Formula	Space group	Theory	Direct optical absorption onset E_onset at 1 μm⁻¹ [eV]	Calculated absorption edge offset above Eg [eV]	Direct optical absorption onset E_onset at 10 μm⁻¹ [eV]	Optical absorption coefficient for vertical transitions at a wavelength of 589 nm [per μm]	Photovoltaic efficiency limit of a 0.5 μm film from direct optical transitions [%]
AgTcF₅	C2/c	r2SCAN shifted to the HSE06 gap	3.40	0.22	4.02	0.00	1.9